[LDA] polar Pca2₁ phase of ZrO2 with 6.25 cat.% Ga and compensating vacancies on 1.56% of O sites, (001) film under 0% biaxial strain, one quasirandom Zr30Ga2O63 supercell, lowest of the unconstrained polarization-reversal paths found, 32 f.u. reversed (remark: not checked against measurements): energy barrier to polarisation reversal, ΔEb = 24.4 meV per formula unit
[HSE06 on r2SCAN+rVV10 geometries] Li and P co-doped wurtzite GaN (4.17% and 4.17% of cation sites, respectively), unstressed, one Ga44Li2P2N48 SQS, +P to −P along the lowest unconstrained path located, 48 f.u. switched (remark: not checked against measurements): energy barrier to polarisation reversal, ΔEb = 107.3 meV per formula unit
[GGA-PBEsol] wurtzite ZnO with Na on 25% of the cation sites and Al on 25% of the cation sites, stress-free, one quasi-random Zn24Na12Al12O48 cell, lowest unconstrained path found for polarization reversal in 48 formula units (remark: not checked against measurements): energy barrier to polarisation reversal, ΔEb = 18.7 meV per formula unit
[r²SCAN] Ca,W-codoped polar orthorhombic Hf0.5Zr0.5O2 (Pca2₁) with 3.12% Ca and 3.12% W on the cation sites, 0 GPa, one Hf15Zr15CaWO64 quasirandom supercell, spatially uniform +P to −P switching, cross-plane oxygen motion through Pbcm (remark: not checked against measurements): energy barrier to polarisation reversal, ΔEb = 158.7 meV per formula unit, E_reversed − E_initial (dopants fixed in place) = 1.6 meV per formula unit, Ps = ΔP/2 along the c axis = 69.6 μC/cm2